Computed values

Compound	Space group	System	Functional	Remark	Result
beta-V2O5	P21/m	-1% biaxial strain in the (001) plane	vdW-DF-C09	doubtful	reciprocal of the direction-averaged inverse hole effective mass 2.486 m0
ordered NaLiMg0.5Zn0.5Te2	Cm	uniaxially strained by +1.2% along [010]	DFT-HSE06	-	lattice parameter a 17.16 angstrom; b-axis lattice constant 4.588 angstrom; lattice constant c 7.838 angstrom; ρ 3.989 g/cm3; average distance from each atom to its closest neighbor 2.800 angstrom; distance from sodium to the closest atom in its first coordination shell 3.116 angstrom
Ca3O9SrTa2	P-3m1	-	HSEsol	-	computed direct gap Eg,dir 4.543 eV
AgCrPt2	P4/mmm	-	DFT-PBEsol	-	bulk modulus 204 GPa
Pd3Pt3Sc2	Pmmm	-	DFT-PBEsol	-	computed bandgap energy 0.00 eV
Al2AuCo2FeTi2	P-4m2	-	DFT-PBEsol	not the ground state	ρ 8.300 g/cm3; average distance from each atom to its closest neighbor 2.525 angstrom; lattice parameter a 4.022 angstrom; lattice constant c 6.435 angstrom; average distance from the Au site to its 8 nearest neighbors 2.659 angstrom
Co2SbZr	P6_3/mmc	-	r2SCAN+rVV10	-	V/N 15.3 Å3/atom
Al3NbRu4	P4/mmm	-	AM05	-	V/N 13.8 Å3/atom
Ba2La2Cu2Se3S3	Pm	+1.5% biaxial strain in the (001) plane	DFT-PBEsol	-	electron effective mass m* 0.62 m0
BaCo2GaAs	Cmme	no spin	DFT-PBEsol	-	lattice parameter a 5.653 angstrom; b-axis lattice constant 12.05 angstrom; lattice constant c 11.22 angstrom; ρ 6.953 g/cm3; average distance from each atom to its closest neighbor 2.503 angstrom
Cr3AgO8	C2/m	-	DFT-r2SCAN	-	maximum site-projected spin moment 2.631 μ_B
CdMg4O6Zn	C2	uniaxially strained by -1% along [010]	DFT-HSE06	-	computed direct gap Eg,dir 3.975 eV; reciprocal of the direction-averaged inverse hole effective mass 0.886 m0; energy difference ΔE with respect to the unstrained lattice 0.878 meV per atom; uniaxial stress σ (positive in tension) -2.647 GPa
CsF6Fe	R-3	-	vdW-DF-cx	doubtful	reciprocal of the direction-averaged inverse hole effective mass 5.545 m0
Nb3S8Ti	P-3m1	(0001) plane strained biaxially by -1%	r2SCAN+D3(BJ)	-	lattice parameter a 6.676 angstrom; lattice constant c 5.872 angstrom; ρ 4.271 g/cm3; average distance from each atom to its closest neighbor 2.438 angstrom; distance from titanium to the closest atom in its first coordination shell 2.421 angstrom; distance from titanium to the furthest atom in its first coordination sphere 2.421 angstrom
AmS2	P2_1/m	-	DFT-r2SCAN	not the ground state	E_f -1.61 eV per atom
vacancy-ordered double perovskite Br6Rb2Se	-	-	HSEsol	-	computed bandgap energy 2.47 eV
Pb4SSe3	Cmmm	-	PET-OMAD-S (machine-learned potential)	-	V/N 27.8 Å3/atom
ordered Ga0.5Al0.5As0.25Sb0.75	Fmm2	Aem2 ordered phase	DFT-HSE06	-	ρ 4.791 g/cm3; average distance from each atom to its closest neighbor 2.550 angstrom; lattice parameter a 8.536 angstrom; b-axis lattice constant 8.540 angstrom; lattice constant c 12.05 angstrom
FeIr3Ni2	Cmmm	-	DFT-r2SCAN	-	density of states N(E) averaged over approximately EF ± 0.2 eV 1.059 states/eV per atom; spin polarization around the Fermi energy 24.81 %; Hill shear modulus 127.6 GPa; Hill-averaged Young's modulus 331.0 GPa; maximum site-projected spin moment 3.166 μ_B; Voigt-Reuss-Hill Poisson ratio ν_VRH 0.297
ordered Mg0.6Hg0.2Zn0.2Se	R3m	-	PET-MAD-S 1.6 (machine-learned potential)	-	V/N 26.3 Å3/atom
SnTa2	I4/mmm	-	DFT-HSE06	-	computed bandgap energy 0.00 eV
YSc3In2N6	Amm2	-	rSCAN	doubtful	reciprocal of the direction-averaged inverse hole effective mass 0.747 m0
InNiTi6	Pm-3	at 1.5 GPa	AM05	-	density of states N(E) averaged over approximately EF ± 0.2 eV 1.220 states/eV per atom
AuIr2LiO6	R3	-	DFT-PBEsol	-	E_f -0.68 eV per atom